Calculated properties

Within HISS+SOC, Ni<sub>2</sub>SnSb (Pmmn) is found to have a DOS near E<sub>F</sub> (about ±0.2 eV) of 0.373 states/eV per atom.
Within DFT (r2SCAN), a (11-20) slab of Co<sub>2</sub>Pd<sub>2</sub>Ni<sub>3</sub> (R3m) (3.9 Å film) is found to have a work function φ of 4.45 eV.
AuZn<sub>5</sub> (P-62m) was studied in hybrid DFT (HSE06), where its K<sub>0</sub> equals 96 GPa.
A neutral In-on-Ga antisite (site 1 of 2) in InGa3Sb4 (Pmm2) (32-atom cell) was studied in HISS, where its calculated largest spacing between adjacent energy levels near the Fermi level equals 0.826 eV and its calculated highest occupied to lowest unoccupied eigenvalue gap equals 0.826 eV. Measurements on undoped Ga0.75In0.25Sb (alloy, F-43m) find a band gap of 0.5 eV (polycrystal, 300 K, electrical and optical).
Within r²SCAN-L, a neutral Pt vacancy defect (6-fold site) in MnPt<sub>3</sub>O<sub>6</sub> (Cmmm) (30-atom cell) (remark: not the ground state) is found to have a total spin magnetic moment of the cell of 11 μB and a maximum spin magnetic moment on a single atom of 3.945 μB.
Within DFT (r2SCAN), a neutral Ir vacancy defect (site 2 of 2) in CrIr<sub>3</sub> (Pmmn) (32-atom cell) is found to have a DOS near E<sub>F</sub> (about ±0.4 eV) of 0.873 states/eV per atom.
Tl replacing Ga in Ti<sub>2</sub>GaC MAX phase (1 in 8) was studied in DFT (LDA), where its DOS near E<sub>F</sub> (about ±0.4 eV) equals 0.393 states/eV per atom.
A (11-20) slab of Sc<sub>2</sub>Ir<sub>3</sub>Zn (P-3m1) (13.3 Å film) was studied in BLYP, where its work function φ equals 3.52 eV.
Sc<sub>2</sub>Si<sub>2</sub>O<sub>7</sub> (P2<sub>1</sub>/c) was studied in DFT (r2SCAN), where its lattice parameter a equals 4.686 Å, its lattice parameter b equals 10.20 Å, its unit-cell parameter c equals 5.303 Å, its crystallographic density D<sub>x</sub> equals 3.403 g/cc, its average nearest-neighbor distance ⟨d<sub>NN</sub>⟩ equals 1.708 Å and its β (conventional cell) equals 96.71 °. Measurements on Sc2Si2O7 (C2/m) find a density of 3.39 g/cm³.
Within DFT (r2SCAN), SrCuInS3 (P21/m) is found to have a volume of 21.8 Å³ per atom.
SrCaNi<sub>4</sub>Sn<sub>2</sub> (P-6m2) was studied in vdW-DF-cx, where its DOS near E<sub>F</sub> (about ±0.4 eV) equals 0.677 states/eV per atom.
Within DFT-PBEsol, a neutral Nb vacancy (site 1 of 2) in Hf2Nb2WC5 (R3m) (40-atom cell, from the pure elements) is found to have a ΔE<sub>f</sub> of 6.11 eV.
Ag substituting for Ni in Ir4Ni (R-3m) (1 in 7) was studied in HISS, where its DOS near E<sub>F</sub> (about ±0.4 eV) equals 0.630 states/eV per atom.
A neutral Nb vacancy defect in NbMo<sub>2</sub>RuN<sub>4</sub> (P3m1) (32-atom cell) was studied in optB88-vdW, where its DOS near E<sub>F</sub> (about ±0.4 eV) equals 0.547 states/eV per atom.
Within rev-vdW-DF2, a freestanding sheet of RhPoAt (C2/m) (2 layers) is found to have an electron affinity (EA) of 4.05 eV.
Within DFT-PBEsol, Zr replacing vanadium in Nb<sub>2</sub>VMo (F-43m) (1 in 8) is found to have a DOS near E<sub>F</sub> (about ±0.4 eV) of 1.200 states/eV per atom.